An O atom (bonded to 2 Ga and 2 Zn; to 2 Ga and 1 Zn without the defect; 2.57 Å from the defect) at an O vacancy with one H 3.6 Å away (charge -1; as H on metal; the missing O was bonded to 2 Ga and 1 Zn; the metals nearest to the vacant site are Ga at 1.5 Å, Ga at 1.6 Å, Zn at 2.1 Å, Ga at 3.2 Å and Ga at 3.2 Å) in gallium zinc oxide (amorphous, 2 Ga per 1 Zn) was studied in LAK on r2SCAN geometries (remark: such values missed their lab check; a learned potential made the glass; metals trap two of the electrons; includes a lasting rearrangement of the glass), where its ¹⁷O quadrupolar coupling constant C_Q equals 4.74 MHz.

Within r²SCAN, an O atom (bonded to 3 In and 1 Ga; to 2 In and 2 Ga without the defect; 3.52 Å from the defect) at an O vacancy holding one H (charge -1; as H on metal; the missing O was bonded to 2 In and 2 Ga; nearest metals Ga at 1.8 Å, In at 2.3 Å, In at 2.6 Å, Ga at 3.4 Å and Ga at 3.5 Å) in indium gallium oxide (amorphous, 3 In per 1 Ga) (remark: such values missed their lab check; a learned potential made the glass; the structure isn't a minimum in HSE06; it may ionize in a larger cell; metals trap two of the electrons, and in HSE06 such forms are almost never as stable as charge +1; includes a lasting rearrangement of the glass) is found to have a ¹⁷O quadrupolar coupling constant C_Q of -3.48 MHz and an electric-field-gradient (EFG) asymmetry η of 0.35.

Within r²SCAN, an O atom (bonded to 1 In and 2 Ga; 3.02 Å from the defect) at an O vacancy (charge 0; the missing O was bonded to 1 In and 3 Ga; nearest metals Ga at 1.6 Å, Ga at 1.7 Å, Ga at 2.3 Å, In at 2.7 Å and Ga at 3.2 Å) in amorphous In-Ga oxide (In:Ga = 1:2) (remark: such values missed their lab check; a learned potential made the glass) is found to have a ¹⁷O quadrupolar coupling constant C_Q of 4.51 MHz and an electric-field-gradient (EFG) asymmetry η of 0.51.

An O atom (bonded to 4 Zn at 1.95 to 2.10 Å) in amorphous In-Zn oxide (In:Zn = 1:2) (defect-free, quenched sample 6) was studied in r²SCAN (remark: such values missed their lab check; a learned potential made the glass), where its ¹⁷O quadrupolar coupling constant C_Q equals 1.98 MHz and its electric-field-gradient (EFG) asymmetry η equals 0.55.

Within r²SCAN, an O atom (bonded to 4 Zn at 1.96 to 2.07 Å) in gallium zinc oxide (amorphous, 1 Ga per 5 Zn) (non-defective cell, melt-quench realization 4) (remark: such values missed their lab check; a learned potential made the glass) is found to have a ¹⁷O quadrupolar coupling constant C_Q of 1.77 MHz and an electric-field-gradient (EFG) asymmetry η of 0.45.

An O atom (bonded to 3 In and 1 Zn; 3.58 Å from the defect) at an O vacancy with one H 4.0 Å away (charge -1; as H on metal; the missing O was bonded to 2 In and 2 Zn; the metals nearest to the vacant site are Ga at 1.6 Å, In at 1.6 Å, Zn at 2.1 Å, Ga at 3.2 Å and Zn at 3.4 Å) in amorphous In-Ga-Zn oxide (In:Ga:Zn = 3:1:1) was studied in HSE06 on r2SCAN geometries (remark: such values missed their lab check; a learned potential made the glass; it may ionize in a larger cell; metals trap two of the electrons, and in HSE06 such forms are almost never as stable as charge +1), where its ¹⁷O quadrupolar coupling constant C_Q equals 2.18 MHz.

Within HSE06 on r2SCAN geometries, an O atom (bonded to 2 Ga and 1 Zn at 1.80 to 1.85 Å) in gallium zinc oxide (amorphous, 1 Ga per 2 Zn) (non-defective cell, melt-quench realization 7) (remark: such values missed their lab check; a learned potential made the glass) is found to have a ¹⁷O quadrupolar coupling constant C_Q of 5.23 MHz.

An O atom (bonded to 1 In, 1 Ga and 1 Zn; 2.91 Å from the defect) at interstitial H (charge -1; as H on metal; nearest metals Zn at 1.7 Å, In at 2.0 Å, In at 2.8 Å, Zn at 3.1 Å and Ga at 3.4 Å) in amorphous 1:1:2 indium-gallium-zinc oxide was studied in HSE06 on r2SCAN geometries (remark: such values missed their lab check; a learned potential made the glass; usually not the lowest form at this charge), where its ¹⁷O quadrupolar coupling constant C_Q equals 4.67 MHz.

An O atom (bonded to 2 Ga and 1 Zn; 2.33 Å from the defect) at an O vacancy (charge +2; the missing O was bonded to 1 In and 2 Ga; nearest metals Ga at 2.0 Å, In at 2.1 Å, In at 2.8 Å, Ga at 3.0 Å and Ga at 3.1 Å) in amorphous InGaZnO4 (cooled at 270 K/ps) was studied in HSE06 on r2SCAN geometries (remark: such values missed their lab check; a learned potential made the glass), where its ¹⁷O quadrupolar coupling constant C_Q equals 5.84 MHz.

An O atom (bonded to 3 In and 1 Ga; 3.63 Å from the defect) at interstitial H (charge -1; as a hydroxyl; nearest metals In at 2.5 Å, In at 2.6 Å, In at 2.7 Å, In at 2.7 Å and In at 3.0 Å) in amorphous 10:1:1 indium-gallium-zinc oxide was studied in LAK on r2SCAN geometries (remark: such values missed their lab check; a learned potential made the glass; it may ionize in a larger cell; metals trap two of the electrons, and in HSE06 such forms are almost never as stable as charge +1; includes a lasting rearrangement of the glass), where its ¹⁷O quadrupolar coupling constant C_Q equals -2.43 MHz.

Within LAK on r2SCAN geometries, an O atom (bonded to 1 In and 2 Ga; 3.88 Å from the defect) at an O vacancy holding one H (charge -1; as H on metal; the missing O was bonded to 1 In and 2 Ga; nearest metals Ga at 1.7 Å, In at 1.8 Å, Ga at 2.2 Å, Ga at 3.2 Å and Ga at 3.3 Å) in amorphous In-Ga oxide (In:Ga = 1:5) (remark: such values missed their lab check; a learned potential made the glass; metals trap two of the electrons, and in HSE06 such forms are almost never as stable as charge +1) is found to have a ¹⁷O quadrupolar coupling constant C_Q of 5.59 MHz.

An O atom (bonded to 2 In and 1 Zn; to 2 In and 2 Zn without the defect; 2.97 Å from the defect) at an O vacancy holding two H (charge 0; as two H on metals; the missing O was bonded to 2 In and 2 Zn; nearest metals Zn at 2.0 Å, In at 2.1 Å, Zn at 2.5 Å, In at 2.7 Å and In at 3.4 Å) in amorphous In-Zn oxide (In:Zn = 1:1) was studied in LAK on r2SCAN geometries (remark: such values missed their lab check; a learned potential made the glass; the structure isn't a minimum in HSE06), where its ¹⁷O quadrupolar coupling constant C_Q equals -3.72 MHz.

Within LAK on r2SCAN geometries, an O atom (bonded to 3 Ga; 3.15 Å from the defect) at interstitial H (charge -1; as H on metal; nearest metals Ga at 1.6 Å, Ga at 2.6 Å, Ga at 2.7 Å, Ga at 2.8 Å and Zn at 2.9 Å) in gallium zinc oxide (amorphous, 5 Ga per 1 Zn) (remark: such values missed their lab check; a learned potential made the glass; usually not the lowest form at this charge) is found to have a ¹⁷O quadrupolar coupling constant C_Q of 4.11 MHz.

An O atom (neighbours Ga at 1.85 Å (which has 4 O), Zn at 1.93 Å (4 O), In at 2.12 Å (4 O); 2.63 Å from the defect) at an O vacancy (charge +2; the missing O was bonded to 2 Ga; nearest metals Ga at 1.6 Å, Ga at 2.7 Å, Zn at 2.8 Å, Ga at 3.1 Å and In at 3.5 Å) in amorphous 1:3:2 indium-gallium-zinc oxide was studied in LAK on r2SCAN geometries (remark: such values missed their lab check; a learned potential made the glass; includes a lasting rearrangement of the glass), where its ¹⁷O quadrupolar coupling constant C_Q equals 5.69 MHz and its electric-field-gradient (EFG) asymmetry η equals 0.14.

Within r²SCAN, an O atom (bonded to 1 In, 1 Ga and 2 Zn; 3.71 Å from the defect) at an O vacancy (charge 0; the missing O was bonded to 3 In and 1 Zn; nearest metals Zn at 1.7 Å, In at 2.0 Å, In at 2.2 Å, In at 2.8 Å and Zn at 3.0 Å) in amorphous 5:1:3 indium-gallium-zinc oxide (remark: such values missed their lab check; a learned potential made the glass; it may ionize in a larger cell) is found to have a ¹⁷O quadrupolar coupling constant C_Q of 2.24 MHz and an electric-field-gradient (EFG) asymmetry η of 0.54.

Within HSE06 on r2SCAN geometries, an O atom (bonded to 3 In; 3.07 Å from the defect) at an O vacancy (charge 0; the missing O was bonded to 1 In and 2 Ga; nearest metals In at 1.5 Å, Ga at 1.9 Å, In at 3.2 Å, Ga at 3.2 Å and Ga at 3.4 Å) in indium gallium oxide (amorphous, 2 In per 1 Ga) (remark: such values missed their lab check; a learned potential made the glass; includes a lasting rearrangement of the glass) is found to have a ¹⁷O quadrupolar coupling constant C_Q of 4.68 MHz.

Within r²SCAN, an O atom (bonded to 1 In and 2 Ga; 2.92 Å from the defect) at an O vacancy holding one H (charge -1; as H on metal; the missing O was bonded to 1 In, 1 Ga and 1 Zn; nearest metals Ga at 1.7 Å, In at 2.0 Å, Zn at 2.2 Å, Ga at 3.2 Å and Ga at 3.7 Å) in amorphous 1:4:1 indium-gallium-zinc oxide (remark: such values missed their lab check; a learned potential made the glass; metals trap two of the electrons, and in HSE06 such forms are almost never as stable as charge +1) is found to have a ¹⁷O quadrupolar coupling constant C_Q of 4.97 MHz and an electric-field-gradient (EFG) asymmetry η of 0.49.

Within HSE06 on r2SCAN geometries, an O atom (bonded to 4 Zn at 1.92 to 2.11 Å) in amorphous In-Zn oxide (In:Zn = 1:5) (defect-free, quenched sample 5) (remark: such values missed their lab check; a learned potential made the glass) is found to have a ¹⁷O quadrupolar coupling constant C_Q of -2.38 MHz.

Within LAK on r2SCAN geometries, an O atom (of a hydroxyl; neighbours Ga at 1.96 Å (which has 5 O), In at 2.26 Å (6 O), In at 2.26 Å (6 O); H at 1.004 Å; 1.0 Å from the defect) at interstitial H (charge +1; as a hydroxyl; nearest metals Ga at 2.5 Å, Ga at 2.5 Å, Zn at 2.6 Å, In at 2.7 Å and In at 2.7 Å) in amorphous 2:1:2 indium-gallium-zinc oxide (remark: such values missed their lab check; a learned potential made the glass; includes a lasting rearrangement of the glass) is found to have a ¹⁷O quadrupolar coupling constant C_Q of -3.96 MHz and an electric-field-gradient (EFG) asymmetry η of 0.47.

An O atom (bonded to 1 In and 2 Zn; 3.16 Å from the defect) at an O vacancy holding one H (charge +1; as H on metal; the missing O was bonded to 2 In, 1 Ga and 1 Zn; nearest metals Ga at 1.9 Å, In at 2.3 Å, Zn at 2.5 Å, In at 2.7 Å and In at 3.9 Å) in amorphous 4:1:1 indium-gallium-zinc oxide was studied in r²SCAN (remark: such values missed their lab check; a learned potential made the glass), where its ¹⁷O quadrupolar coupling constant C_Q equals 4.67 MHz and its electric-field-gradient (EFG) asymmetry η equals 0.46.

An O atom (bonded to 3 In; 3.68 Å from the defect) at interstitial H (charge -1; as a hydroxyl; nearest metals In at 2.6 Å, In at 2.7 Å, In at 2.7 Å, In at 2.9 Å and In at 3.5 Å) in amorphous In2O3 was studied in HSE06 on r2SCAN geometries (remark: such values missed their lab check; a learned potential made the glass; it may ionize in a larger cell; metals trap two of the electrons, and in HSE06 such forms are almost never as stable as charge +1; includes a lasting rearrangement of the glass), where its ¹⁷O quadrupolar coupling constant C_Q equals 5.37 MHz.

Within r²SCAN, an O atom (bonded to 2 In and 2 Zn; 2.52 Å from the defect) at an O vacancy holding one H (charge +1; as H on metal; the missing O was bonded to 4 In; nearest metals In at 2.1 Å, In at 2.2 Å, In at 2.4 Å, In at 2.7 Å and Zn at 3.0 Å) in amorphous In-Ga-Zn oxide (In:Ga:Zn = 2:1:3) (remark: such values missed their lab check; a learned potential made the glass) is found to have a ¹⁷O quadrupolar coupling constant C_Q of -1.71 MHz and an electric-field-gradient (EFG) asymmetry η of 0.80.

Within HSE06 on r2SCAN geometries, an O atom (bonded to 1 In, 1 Ga and 1 Zn; 2.77 Å from the defect) at an O vacancy holding one H (charge +1; as H on metal; the missing O was bonded to 1 In, 1 Ga and 1 Zn; nearest metals In at 1.7 Å, Zn at 2.1 Å, Ga at 2.4 Å, In at 3.2 Å and In at 3.4 Å) in amorphous 2:3:1 indium-gallium-zinc oxide (remark: such values missed their lab check; a learned potential made the glass; includes a lasting rearrangement of the glass) is found to have a ¹⁷O quadrupolar coupling constant C_Q of 4.06 MHz.

Within r²SCAN, an O atom (bonded to 3 In and 1 Ga; 2.61 Å from the defect) at an O vacancy (charge +2; the missing O was bonded to 3 In and 1 Ga; nearest metals In at 2.1 Å, Ga at 2.2 Å, In at 2.3 Å, In at 2.6 Å and Ga at 3.4 Å) in indium gallium oxide (amorphous, 1 In per 1 Ga) (remark: such values missed their lab check; a learned potential made the glass) is found to have a ¹⁷O quadrupolar coupling constant C_Q of 2.35 MHz and an electric-field-gradient (EFG) asymmetry η of 0.83.

An O atom (bonded to 1 In, 1 Ga and 2 Zn; 3.97 Å from the defect) at interstitial H (charge -1; as a hydroxyl; nearest metals Zn at 2.4 Å, Zn at 2.4 Å, Zn at 2.4 Å, Ga at 2.6 Å and In at 2.7 Å) in amorphous 5:1:6 indium-gallium-zinc oxide was studied in LAK on r2SCAN geometries (remark: such values missed their lab check; a learned potential made the glass; it may ionize in a larger cell; metals trap two of the electrons, and in HSE06 such forms are almost never as stable as charge +1; includes a lasting rearrangement of the glass), where its ¹⁷O quadrupolar coupling constant C_Q equals -2.58 MHz.

An O atom (bonded to 2 In and 1 Ga; 3.99 Å from the defect) at interstitial H (charge +1; as a hydroxyl; nearest metals Ga at 2.4 Å, In at 2.6 Å, Ga at 2.7 Å, Ga at 2.7 Å and In at 3.2 Å) in amorphous 3:2:1 indium-gallium-zinc oxide was studied in HSE06 on r2SCAN geometries (remark: such values missed their lab check; a learned potential made the glass; the sign means little, as η is near 1), where its ¹⁷O quadrupolar coupling constant C_Q equals 5.41 MHz.

An O atom (bonded to 3 Ga at 1.80 to 1.92 Å) in Ga2O3 in the amorphous state (non-defective cell, melt-quench realization 5) was studied in HSE06 on r2SCAN geometries (remark: such values missed their lab check; a learned potential made the glass), where its ¹⁷O quadrupolar coupling constant C_Q equals 5.11 MHz.

An O atom (bonded to 2 In and 1 Zn; 2.75 Å from the defect) at interstitial H (charge -1; as H on metal; nearest metals Zn at 1.6 Å, In at 1.9 Å, Zn at 2.7 Å, Zn at 3.0 Å and Zn at 3.1 Å) in indium zinc oxide (amorphous, 1 In per 3 Zn) was studied in LAK on r2SCAN geometries (remark: such values missed their lab check; a learned potential made the glass; usually not the lowest form at this charge), where its ¹⁷O quadrupolar coupling constant C_Q equals 4.46 MHz.

Within r²SCAN, an O atom (bonded to 2 Ga and 1 Zn at 1.83 to 2.02 Å) in gallium zinc oxide (amorphous, 1 Ga per 1 Zn) (non-defective cell, melt-quench realization 7) (remark: such values missed their lab check; a learned potential made the glass) is found to have a ¹⁷O quadrupolar coupling constant C_Q of 2.64 MHz and an electric-field-gradient (EFG) asymmetry η of 0.15.

An O atom (bonded to 3 In and 1 Zn at 1.97 to 2.27 Å) in indium zinc oxide (amorphous, 2 In per 1 Zn) (non-defective cell, melt-quench realization 4) was studied in HSE06 on r2SCAN geometries (remark: such values missed their lab check; a learned potential made the glass), where its ¹⁷O quadrupolar coupling constant C_Q equals -2.24 MHz.

An O atom (bonded to 3 Ga; 2.62 Å from the defect) at an O vacancy (charge +2; the missing O was bonded to 1 In, 1 Ga and 1 Zn; nearest metals Zn at 2.5 Å, In at 2.8 Å, Ga at 2.9 Å, Ga at 3.2 Å and Zn at 3.3 Å) in amorphous 1:2:1 indium-gallium-zinc oxide was studied in r²SCAN (remark: such values missed their lab check; a learned potential made the glass; the sign means little, as η is near 1), where its ¹⁷O quadrupolar coupling constant C_Q equals 5.72 MHz and its electric-field-gradient (EFG) asymmetry η equals 0.97.

An O atom (bonded to 2 In and 1 Zn; 2.88 Å from the defect) at an O vacancy (charge 0; the missing O was bonded to 2 In and 1 Zn; nearest metals In at 1.2 Å, In at 2.1 Å, Zn at 2.2 Å, Zn at 3.1 Å and In at 3.4 Å) in indium zinc oxide (amorphous, 5 In per 1 Zn) was studied in HSE06 on r2SCAN geometries (remark: such values missed their lab check; a learned potential made the glass; the sign means little, as η is near 1), where its ¹⁷O quadrupolar coupling constant C_Q equals -4.24 MHz.